[SevenNet-0 (machine-learned potential)] InLa2Si in Fm-3m (remark: doubtful: the cell is unstable against strain in DFT): elastic modulus C11 = 46.00 GPa, elastic modulus C12 = 51.90 GPa, elastic modulus C44 = 10.08 GPa